P-4m2 phase of GaAlAs2 with zinc substituted for 3.12% of its aluminum atoms (3.4×10²⁰ dopants per cm³), ordered alloy, neutral dopants in a periodic supercell, undoped r2SCAN lattice parameters, without SOC by TASK on r2SCAN geometries (remark: not checked against measurements) => distance of E_F below the VB edge 0.121 eV, energy difference between the conduction band edge and the Fermi level (E_c − E_F) 2.065 eV